{"compound": "hexagonal CoRu₇", "space_group": "P6̄m2", "method": "HSE06 hybrid DFT", "mean density of states in a window of roughly ±0.4 eV centred on E_F [states/eV per atom]": 0.658, "DOS spin polarization near E_F [%]": -5.19, "maximum spin magnetic moment on a single atom [μB]": 2.178}
{"compound": "hexagonal Au₃Pd₃Mg", "space_group": "P6₃/m", "system": "point defect Cu_Pd, 1/12 substitution", "method": "r2SCAN meta-GGA", "mean density of states in a window of roughly ±0.4 eV centred on E_F [states/eV per atom]": 0.307}
{"compound": "hexagonal NiCa₆Sb₂", "space_group": "P6̄2m", "system": "point defect As_Sb, 1/12 substitution", "method": "r2SCAN meta-GGA", "mean density of states in a window of roughly ±0.4 eV centred on E_F [states/eV per atom]": 0.548}
{"compound": "tetragonal Ni₄La₂GeSb₃", "space_group": "P4̄m2", "system": "point defect Bi_Sb (4-fold site), 1/12 substitution", "method": "MS0", "mean density of states in a window of roughly ±0.4 eV centred on E_F [states/eV per atom]": 0.511}
{"compound": "rhombohedral Ru₂SnPbO₆", "space_group": "R3", "method": "HSE06 hybrid DFT", "mean density of states in a window of roughly ±0.4 eV centred on E_F [states/eV per atom]": 0.029, "DOS spin polarization near E_F [%]": -87.45, "maximum spin magnetic moment on a single atom [μB]": 1.166}
{"compound": "tetragonal In₃MoZr₄", "space_group": "P4/mmm", "system": "point defect Ta_Zr (13-fold site), 1/16 substitution", "method": "OFR2", "mean density of states in a window of roughly ±0.4 eV centred on E_F [states/eV per atom]": 0.643}
{"compound": "tetragonal Sn₄TaTi", "space_group": "I4/mcm", "system": "point defect v_Ta×, 24 atoms per supercell", "method": "HSE06 hybrid DFT", "mean density of states in a window of roughly ±0.4 eV centred on E_F [states/eV per atom]": 0.450}
{"compound": "ZrNb3CN3", "space_group": "P3m1", "system": "P substituting for N (site 1 of 3), 1 in 12", "method": "DFT (PBEsol)", "mean density of states in a window of roughly ±0.4 eV centred on E_F [states/eV per atom]": 0.385}
{"compound": "tetragonal PtTa", "space_group": "P4/nmm", "system": "point defect Pd_Pt, 1/16 substitution", "method": "SG4", "mean density of states in a window of roughly ±0.4 eV centred on E_F [states/eV per atom]": 0.498}
{"compound": "tetragonal SnCoFe₂N", "space_group": "P4/mmm", "system": "point defect N_Sn×, 30 atoms per supercell", "method": "r2SCAN meta-GGA", "mean density of states in a window of roughly ±0.4 eV centred on E_F [states/eV per atom]": 0.629, "DOS spin polarization near E_F [%]": -28.66, "M_tot per cell [μB]": 33.66, "maximum spin magnetic moment on a single atom [μB]": 2.900}
{"compound": "La8Sb4AsS3", "space_group": "C2/m", "method": "DFT (PBEsol)", "mean density of states in a window of roughly ±0.4 eV centred on E_F [states/eV per atom]": 0.392, "Hill shear modulus [GPa]": 37.05, "Young's modulus (Voigt–Reuss–Hill average) [GPa]": 93.96, "mixing enthalpy with respect to R3̄m La₈As₅S₃ and R3̄m La₈Sb₅S₃ [meV/atom]": 19.24, "Voigt-Reuss-Hill Poisson ratio ν_VRH": 0.268, "longitudinal sound speed in the polycrystalline material [km/s]": 4.341}
{"compound": "monoclinic InTl₅Au₆Ba₂", "space_group": "Pm", "method": "DFT (PBEsol)", "mean density of states in a window of roughly ±0.4 eV centred on E_F [states/eV per atom]": 0.394, "Γ-point frequency of the computational cell's topmost phonon branch [cm-1]": 138.2, "mixing enthalpy with respect to Pmmn BaAu₃In₃ and Pmmn BaAu₃Tl₃ [meV/atom]": 1.484}